Calculated properties

formula; system; method; remark; result
W at the symmetric [1-100] tilt grain boundary with (11-21) boundary plane in hcp Ru; one Ru atom replaced by solute per 0.84 nm² of GB, 1.9 Å from the boundary plane; r²SCAN; this method missed its lab check; segregation energy from a substitutional site in bulk Ru (negative if bound) -0.11 eV
Co at the Ru(0001)/β-Si3N4(0001) coincidence interface; 1 solute per 1.58 nm², 25:3 surface unit cell match, twist angle 30°, Si3N4 strain 2.6% and 2.6%; r²SCAN; "not checked against measurements; an idealized interface, with no sites tried inside the Si3N4"; segregation energy from a substitutional site in bulk Ru (negative if bound) (most stable site) -0.68 eV
Co at the Ru/TiN coincidence phase boundary, (0001) plane of Ru against the N-terminated (111) plane of TiN; 1 solute per 1.01 nm², 16:13 surface unit cell match, twist angle 13.9°, TiN strain 0.3% and 0.3%; r²SCAN; "not checked against measurements; an idealized interface, with no sites tried inside the TiN"; segregation energy from a substitutional site in bulk Ru (negative if bound) (most stable site) -0.58 eV
Ti at the coincidence-site interface formed by Ru(0001) and wurtzite-type AlN(000-1) with N termination; 1 solute per 0.76 nm², 4:3 surface unit cell match, twist angle 30°, AlN strain 0.5% and 0.5%; r²SCAN; "not checked against measurements; an idealized interface, with no sites tried inside the AlN"; segregation energy from a substitutional site in bulk Ru (negative if bound) (most stable site) -1.77 eV